With PBE+U, we obtain for Hg2MnNiF10 (No. 14) a total magnetic moment per atom of 0.36 Bohr magnetons per atom.
Calculations on CoMnNiO4 (No. 74) with PBE+U yield a total magnetic moment per atom of 0.29 Bohr magnetons per atom.
Calculations on CoPd (P-6m2) (on the lattice of CoAg) with GGA-PBEsol yield a total magnetic moment per atom of 1.11 Bohr magnetons per atom. As measured, unstrained CoPd (phase not stated) has a saturation moment per atom of 1.16 μB.
With GGA-PBEsol, we obtain for Bi2CoNiO6 (P4mm) a total magnetic moment per atom of 0.14 Bohr magnetons per atom.
Calculations on Eu2Os3Tl10 (No. 127) with PBE+U yield a total magnetic moment per atom of 0.93 Bohr magnetons per atom.
Calculations on Cu2FeSnS4 (No. 42) with GGA-PBE yield a total magnetic moment per atom of 0.00 Bohr magnetons per atom.
Calculations on CoSbO3 (No. 99) with LDA yield a total magnetic moment per atom of 0.00 Bohr magnetons per atom.
Calculations on ordered Fe2Sb0.5As0.5 (No. 99) (-3.6% biaxial (110) strain at constant perpendicular cell length) with GGA-PBEsol yield a total magnetic moment per atom of 1.07 Bohr magnetons per atom.
Calculations on Fe5Co3 (No. 229) (ε_biax = +1.6% in the (001) plane) with r²SCAN+rVV10 yield a total magnetic moment per atom of 2.37 Bohr magnetons per atom.
Calculations on CoCuAl2 (P4/mmm) (at 5 GPa) with GGA-PBE yield a total magnetic moment per atom of 0.11 Bohr magnetons per atom.
With BLYP, we obtain for CoZnTe2 (P-4m2) (+3% biaxial strain in the (001) plane, other dimensions held) a total magnetic moment per atom of 0.00 Bohr magnetons per atom.
Calculations on BiMn2SbO6 (No. 146) (ε_biax = +1.5% in the (0001) plane) with PBE+U yield a total magnetic moment per atom of 0.80 Bohr magnetons per atom.
Calculations on MnRh2Lu (No. 225) with GGA-PBE yield a total magnetic moment per atom of 1.10 Bohr magnetons per atom.
With GGA-PBE, we obtain for NiPd (No. 221) (at a pressure of 1.5 GPa) a total magnetic moment per atom of 0.51 Bohr magnetons per atom.
With PBE+U, we obtain for Li5MnF8 (No. 65) a total magnetic moment per atom of 0.29 Bohr magnetons per atom.
With GGA-PBEsol, we obtain for Fe5Ni3 (No. 21) a total magnetic moment per atom of 1.81 Bohr magnetons per atom. Experimentally, Fe0.625Ni0.375 (alloy) has a saturation moment per atom of 1.914 μB (2 K, mean moment, mainly fcc).
With GGA-PBE, we obtain for Co6PdGaN2 (No. 123) (under +4.5% shear between [110] and [001]) a total magnetic moment per atom of 0.70 Bohr magnetons per atom.
With GGA-PBE, we obtain for BaCrSb2 (No. 139) (at a pressure of 6 GPa) a total magnetic moment per atom of 0.00 Bohr magnetons per atom.
Calculations on Li2Mn2Si2O7 (No. 40) with PBE+U yield a total magnetic moment per atom of 0.00 Bohr magnetons per atom.
Calculations on Mo3VS8 (No. 187) (ε_biax = -3% in the (0001) plane) with PBE+D3(BJ) yield a total magnetic moment per atom of 0.05 Bohr magnetons per atom.
With LDA, we obtain for Zr3VO8 (No. 221) (at a pressure of 8 GPa) a total magnetic moment per atom of 0.08 Bohr magnetons per atom.
Calculations on AlVAs2I2 (No. 8) with vdW-DF-cx yield a total magnetic moment per atom of 0.14 Bohr magnetons per atom.
With LDA (VWN), we obtain for B2 CuZr a total magnetic moment per atom of 0.00 Bohr magnetons per atom.
Calculations on Fe2AsBr (P-6m2) (spins ferromagnetic) with revTPSS yield a total magnetic moment per atom of 0.97 Bohr magnetons per atom.
Calculations on CaMnF4 (No. 140) (+2.4% biaxial (001) strain at constant perpendicular cell length) with r²SCAN yield a total magnetic moment per atom of 0.83 Bohr magnetons per atom.
Calculations on FeSi (Fm-3m) with HSE (remark: not the ground state) yield a total magnetic moment per atom of 1.37 Bohr magnetons per atom. Experimentally, FeSi (phase not stated) has a saturation moment per atom of 0.1 μB (5 K, disordered alloy, per Fe atom, magnetisation measurements).
With PBE+U, we obtain for LiCr4Mn3O12 (No. 204) a total magnetic moment per atom of 1.10 Bohr magnetons per atom.
With PBE+U, we obtain for Gd2La3Ir2 (C2/c) a total magnetic moment per atom of 2.19 Bohr magnetons per atom.
Calculations on MnIrAl2 (No. 123) (in the MnNiAl2 lattice) with r²SCAN yield a total magnetic moment per atom of 0.44 Bohr magnetons per atom.
With PBE+U, we obtain for KNiN3O9 (No. 188) a total magnetic moment per atom of 0.00 Bohr magnetons per atom.
Calculations on Sr3TiRuO7 (No. 107) (-4.5% biaxial (110) strain at constant perpendicular cell length) with GGA-PBEsol (remark: doubtful) yield a total magnetic moment per atom of 0.02 Bohr magnetons per atom.
Calculations on ordered Mn2In0.5Al0.5B2 (No. 65) (FM) with AM05 yield a total magnetic moment per atom of 0.00 Bohr magnetons per atom.